DFT results

Crystal  Symmetry  Method  Second-order elastic constant C44 [GPa]
ordered In0.5Ga0.5Sb  P3m1  MACE-MPA-0 (machine-learned potential)  19.75